B6 Br1 K3 O10 (R3m), rubidium at the potassium position, 1 in 6
functional: DFT (r2SCAN)
energy of substitution: 0.13 eV

La$_{2}$Ni$_{3}$CuAs$_{4}$ (P$\bar{4}$m2), point defect $\mathrm{Li_{Cu}}$, 1-in-4 replacement
functional: r2SCAN+rVV10
remark: doubtful: it includes the strain energy of another functional's geometry
energy of substitution: -0.82 eV

In$_{5}$Ga$_{2}$P$_{5}$As$_{2}$ (Imm2), point defect $\mathrm{Te_{As}}$ (next to 4 In), 1-in-4 replacement
functional: hybrid DFT (HSE06)
energy of substitution: 1.11 eV

Ba$_{5}$P$_{4}$ (Cmce), point defect $\mathrm{La_{Ba}}$ (14-fold site), 1-in-20 replacement
functional: DFT (r2SCAN)
energy of substitution: 0.27 eV

CaFeSbO5 (C2/c), Mn substituting for Fe, 1 in 4
functional: optB88-vdW
remark: doubtful: it includes the strain energy of another functional's geometry
energy of substitution: -0.61 eV

Al2BAs3 (I-4m2), Ga substituting for B, 1 in 5
functional: DFT-LDA
remark: doubtful: it includes the strain energy of another functional's geometry
energy of substitution: -2.04 eV

ZrNiGa (P$\bar{6}$2m), point defect $\mathrm{Y_{Zr}}$, 1-in-9 replacement
functional: N12
remark: doubtful: it includes the strain energy of another functional's geometry
energy of substitution: 0.26 eV

AuPSe$_{4}$ (P$\bar{1}$), point defect $\mathrm{Te_{Se}}$ (site 3 of 4), 1-in-24 replacement
functional: PET-OMat-S+D3(BJ) (machine-learned potential)
energy of substitution: 0.31 eV

MgZnGa (P-6m2), In substituting for Zn, 1 in 12
functional: DFT (r2SCAN)
remark: doubtful: the cell's symmetry or starting geometry may have kept it from a lower structure
energy of substitution: 0.34 eV

La$_{2}$NiN$_{2}$ (I4/mmm), point defect $\mathrm{C_{N}}$, 1-in-10 replacement
functional: hybrid DFT (HSE06)
energy of substitution: 3.24 eV

Fr2NaFeCl6 (Fm-3m), Mg substituting for Fe, 1 in 4
functional: DFT (PBEsol)
energy of substitution: -2.30 eV

Ba$_{3}$ScNb$_{2}$O$_{9}$ (P$\bar{3}$m1), point defect $\mathrm{La_{Ba}}$ (site 2 of 2), 1-in-6 replacement
functional: SCAN+rVV10
remark: doubtful: it includes the strain energy of another functional's geometry
energy of substitution: 0.31 eV

GeS2 (I-42d), Si substituting for Ge, 1 in 16
functional: hybrid DFT (HSE06)
energy of substitution: -1.00 eV

TiGa$_{6}$ (P6$_{3}$/mmc), point defect $\mathrm{Nb_{Ti}}$, 1-in-6 replacement
functional: hybrid DFT (HSE06)
energy of substitution: 0.43 eV

silicon-III, point defect $\mathrm{Ag_{Si}}$, 1-in-64 replacement
functional: PET-OMat-S (machine-learned potential)
energy of substitution: 1.35 eV

BaScP2O8 (P-3m1), Se substituting for P, 1 in 6
functional: PET-OMat-S (machine-learned potential)
energy of substitution: 4.85 eV

Ti$_{2}$NbMo$_{3}$ (C2), point defect $\mathrm{Cr_{Mo}}$ (next to 6 Mo, 4 Nb and 4 Ti), 1-in-12 replacement
functional: DFT (r2SCAN)
energy of substitution: 0.77 eV

Hf$_{5}$SnSb$_{2}$ (C2/c), point defect $\mathrm{In_{Sn}}$, 1-in-4 replacement
functional: DFT (r2SCAN)
energy of substitution: 0.10 eV

In5GaSe6 (P3m1), Pb substituting for In (site 2 of 5), 1 in 20
functional: r2SCAN+rVV10
energy of substitution: 1.51 eV

ordered Ba$_{0.25}$Sr$_{0.75}$O (Cmmm), point defect $\mathrm{Pb_{Ba}}$, 1-in-4 replacement
functional: DFT (r2SCAN)
energy of substitution: 3.03 eV

Mo$_{3}$Al$_{8}$ (C2/m), point defect $\mathrm{Zn_{Al}}$ (site 4 of 4), 1-in-24 replacement
functional: SOGGA11
remark: doubtful: it includes the strain energy of another functional's geometry
energy of substitution: 0.81 eV

Te$_{4}$O$_{9}$ (R$\bar{3}$), point defect $\mathrm{I_{Te}}$ (6-fold site), 1-in-8 replacement
functional: rev-vdW-DF2
energy of substitution: 2.98 eV

yuanjiangite (AuSn), point defect $\mathrm{Si_{Au}}$, 1-in-16 replacement
functional: r2SCAN+D3(BJ)-ATM
energy of substitution: 1.17 eV

Cu2HgI4 (P-42m), Br substituting for I, 1 in 16
functional: optB88-vdW
remark: doubtful: it includes the strain energy of another functional's geometry
energy of substitution: -0.13 eV

ordered GaTe$_{0.375}$Se$_{0.5}$S$_{0.125}$ (P1), point defect $\mathrm{P_{Se}}$ (site 3 of 4), 1-in-8 replacement
functional: DFT-LDA
remark: doubtful: it includes the strain energy of another functional's geometry
energy of substitution: 1.19 eV

Pd$_{6}$Ge$_{2}$Sb (P31m), point defect $\mathrm{Al_{Sb}}$, 1-in-6 replacement
functional: PET-OMat-S (machine-learned potential)
energy of substitution: -1.22 eV

B20 PtAl, point defect $\mathrm{Nb_{Pt}}$, 1-in-16 replacement
functional: DFT (PBEsol)
energy of substitution: 3.03 eV

Pt2CuAl (P4/mmm), Zn substituting for Al, 1 in 8
functional: vdW-DF2
remark: doubtful: it includes the strain energy of another functional's geometry
energy of substitution: 1.17 eV

Heusler MnRu2Ga (Fm-3m), Pb substituting for Ga, 1 in 8
functional: DFT (r2SCAN)
remark: not the ground state
energy of substitution: 2.28 eV

Ir$_{5}$Sn$_{7}$ (I4mm), point defect $\mathrm{Ga_{Sn}}$ (site 2 of 3), 1-in-21 replacement
functional: DFT (r2SCAN)
energy of substitution: 0.01 eV

zeta′-Au$_{5}$Sn, point defect $\mathrm{Lu_{Au}}$ (next to 10 Au and 2 Sn), 1-in-20 replacement
functional: WC
remark: doubtful: it includes the strain energy of another functional's geometry
energy of substitution: -2.15 eV

Au2Sb (P63/mmc), Si substituting for Sb, 1 in 8
functional: PBEsol+D3(BJ)
remark: doubtful: it includes the strain energy of another functional's geometry
energy of substitution: 0.11 eV